[r²SCAN] Ba3CuO6Pt [C2/c]: energy separation to the next valence band of the same spin = 0.06 eV
[r²SCAN+U] CaNi2Fe(PO4)3 [Imma]: energy separation to the next valence band of the same spin = 0.00 eV
[r²SCAN+U] Mn9O13Zn2 [P-1]: energy separation to the next valence band of the same spin = 0.62 eV
[r²SCAN] Na3MnNp2N6 [C2/m]: energy separation to the next valence band of the same spin = 0.16 eV
[r²SCAN+rVV10] Br3O2Sr2 [C2/m]: energy separation to the next valence band of the same spin = 0.33 eV
[r²SCAN] CaFeOSe [Cmc2_1]: energy separation to the next valence band of the same spin = 0.77 eV
[r²SCAN+rVV10] CsGdCdSe3 [Cmcm]: energy separation to the next valence band of the same spin = 0.00 eV
[r²SCAN] CuHgO6Se2 [P2_1/c]: energy separation to the next valence band of the same spin = 0.00 eV
[r²SCAN+U+rVV10] Cs2AgCrBr6 [Fm-3m]: energy separation to the next valence band of the same spin = 0.00 eV
[r²SCAN+U+rVV10] Cs2GaTiBr6 [Immm]: energy separation to the next valence band of the same spin = 0.01 eV
[r²SCAN] BaCuOsO6 [C2]: energy separation to the next valence band of the same spin = 0.44 eV
[r²SCAN+U] CaFe3Si2O8(OH) [P21/c]: energy separation to the next valence band of the same spin = 0.00 eV
[r²SCAN+U] LiMnF5 [Pmmn]: energy separation to the next valence band of the same spin = 0.00 eV
[r²SCAN+U] MoO3Sr [P-1]: energy separation to the next valence band of the same spin = 0.01 eV
[r²SCAN+rVV10] GdHgKTe3 [Cmcm]: energy separation to the next valence band of the same spin = 0.10 eV
[r²SCAN] La5Os2O12 [C2/m]: energy separation to the next valence band of the same spin = 0.06 eV
[r²SCAN+U+rVV10] Br8Fe2RbSr [P1]: energy separation to the next valence band of the same spin = 0.54 eV
[r²SCAN] GdHS2 [P2_1/m]: energy separation to the next valence band of the same spin = 0.09 eV
[r²SCAN+rVV10] UCl3·6H2O [P2/c]: energy separation to the next valence band of the same spin = 0.00 eV
[r²SCAN+U] MgMn2O4 [Cm]: energy separation to the next valence band of the same spin = 0.14 eV
[r²SCAN] Ra3Cm2MoO9 [P-3m1]: energy separation to the next valence band of the same spin = 0.00 eV
[r²SCAN+U] schafarzikite-type MnO4Sb2: energy separation to the next valence band of the same spin = 0.00 eV
[r²SCAN] AlBa2Cu2F11 [P3_2]: energy separation to the next valence band of the same spin = 0.03 eV, depth of the opposite-spin valence-band top below the VBM = 0.01 eV
[r²SCAN+U] CoFrO2 [Cmcm]: energy separation to the next valence band of the same spin = 0.62 eV